First-principles data

With ωB97M-V//ωB97X-D3(BJ), we obtain for dissociative electron capture by gaseous GeCl2 to give GeCl⁻ and atomic chlorine (remark: not checked against measurements) a thermochemical threshold energy at 0 K of 2.85 eV.